{"compound": "cesium rubidium telluride (Cs₃RbTe₂)", "space_group": "P4̄m2, #115", "method": "LDA", "remark": "without LO-TO splitting", "highest zone-center phonon frequency [cm⁻¹]": 88}
{"compound": "HfZrSe2Te2", "space_group": "P-3m1", "system": "+0.5% biaxial strain in the (0001) plane", "method": "r2SCAN+D3(BJ)", "remark": "without LO-TO splitting", "highest zone-center phonon frequency [cm⁻¹]": 232}
{"compound": "monoclinic Cu2GeS3", "space_group": "Cc", "system": "+1% biaxial strain in the (010) plane", "method": "PET-OMat-S (machine-learned potential)", "remark": "without LO-TO splitting", "highest zone-center phonon frequency [cm⁻¹]": 368}
{"compound": "Sc₂AgSn intermetallic", "space_group": "Fm3̄m, #225", "method": "vdW-DF-cx", "remark": "without LO-TO splitting", "highest zone-center phonon frequency [cm⁻¹]": 216}
{"compound": "cobalt aluminum silicide (CoAlSi)", "space_group": "P2₁/m, #11", "system": "6 GPa", "method": "PBEsol", "remark": "without LO-TO splitting", "highest zone-center phonon frequency [cm⁻¹]": 486}
{"compound": "titanium tungsten molybdenum carbide (Ti₄WMo₃C₄)", "space_group": "R3m, #160", "method": "PET-MAD-S 1.6 (machine-learned potential)", "remark": "without LO-TO splitting", "highest zone-center phonon frequency [cm⁻¹]": 752}
{"compound": "TaVMoRu intermetallic", "space_group": "P4mm, #99", "system": "(100) biaxial strain, ε = +1.5%", "method": "PBEsol", "remark": "without LO-TO splitting", "highest zone-center phonon frequency [cm⁻¹]": 293}
{"compound": "KMg4SbBi2", "space_group": "P4/mmm", "system": "+0.8% uniaxial strain along [001]", "method": "r2SCAN", "remark": "without LO-TO splitting", "highest zone-center phonon frequency [cm⁻¹]": 268}
{"compound": "cesium sodium indium silicide (CsNaIn₂Si₂)", "space_group": "P4mm, #99", "method": "GAM", "remark": "without LO-TO splitting", "highest zone-center phonon frequency [cm⁻¹]": 272}
{"compound": "MoSi2-type Ti2Pd", "space_group": "I4/mmm", "system": "-1.5% uniaxial strain along [100]", "method": "LDA", "remark": "without LO-TO splitting", "highest zone-center phonon frequency [cm⁻¹]": 324}
{"compound": "PbGe₂SSeTe", "space_group": "I4mm, #107", "system": "using the Sn₂PbSSeTe cell parameters", "method": "PBEsol", "remark": "without LO-TO splitting", "highest zone-center phonon frequency [cm⁻¹]": 244}
{"compound": "MoPt2", "space_group": "Immm", "method": "EAM (force field)", "remark": "without LO-TO splitting", "highest zone-center phonon frequency [cm⁻¹]": 164}